Simulation summary

* hexagonal Hf3Ti3CoSb2 in P-62m: HSE electronic density of states near the Fermi level (within about 0.2 eV) 0.484 states/eV per atom, polycrystalline shear modulus in the Voigt-Reuss-Hill approximation 77.18 GPa, polycrystalline Young's modulus (Hill) 194.7 GPa, single-crystal elastic constant C11 246.3 GPa, single-crystal elastic constant C12 105.8 GPa, single-crystal elastic constant C13 77.14 GPa
* Cs4RbAuO2Te in P4/mmm: r²SCAN ΔE_f -1.19 eV/atom
* monoclinic CrRu2Rh6 in C2/m, -1.2% biaxial strain parallel to (001): HSE computed bandgap energy 0.00 eV
* Al3Mo5 in Imm2: r²SCAN ρ_calc 7.628 g/cm³, average distance from each atom to its closest neighbor 2.644 Å, cell parameter a 3.341 Å, b-axis lattice constant 4.299 Å, length of lattice vector c 17.00 Å, average distance from the Al site to its 14 nearest neighbors 2.887 Å